Computed values

Within HSE06, the (1 0 0) surface plane of Na3NbS4 [#43] (a half layer of S termination above S, S, NaS, Na, NaNb, NaNb, Na, NaS, S, S, S, 2 S, S, Na, Nb, Na4S2, Nb, Na, S, 2 S, S, S, S, NaS, Na, NaNb, NaNb, Na, NaS, S, S, S, 2 S and S, from the bulk band edges) is found to have an electron affinity of 3.76 eV.

Within r2SCAN, a random alloy of Ti0.25Cr0.75Rh3 [Pm-3m] is found to have a mean sizes of spin moments in atomic spheres (Cr) of 2.82 μB and a mean sizes of spin moments in atomic spheres (Ti) of 0.25 μB.

Within r2SCAN with HSE06 band edges, Al on Be's site in ZnBe3Te4 [P-43m] is found to have a transition level above valence band (+1/-1) of 2.43 eV and a transition level below conduction band (+1/-1) of 0.28 eV.

The (1 0 1) surface plane of CaBe2Ge2-type HoIr2Si2 (2 Ho termination above IrSi and, on the other side, IrSi termination above IrSi and IrSi) was studied in r2SCAN, where its mean surface energy equals 1.97 J/m² and its mean tensile surface stress averaged over directions equals 1.3 N/m.

Within RPA+ on HSE06's orbitals, C interstitial migration in anatase TiO2 (+4 charge state) (remark: this method missed its lab check) is found to have a migration barrier (in all three dimensions) of 1.38 eV.

Within r2SCAN, the (0 1 0) surface plane of CaV4O10 [#25] (a half layer of O termination above VO) is found to have an outer atoms move out from slab middle (O) of -0.23 Å.

Within r2SCAN, the (0 1 1) surface plane of Ga3AlN4 [#6] (GaAlN2 termination above Ga2N2, from the bulk band edges) is found to have an ionization potential of 5.97 eV.

Within r2SCAN, the (1 0 0) surface plane of LaCr2Si2C [#123] (LaCrC termination above CrSi2) is found to have a work function of 2.99 eV.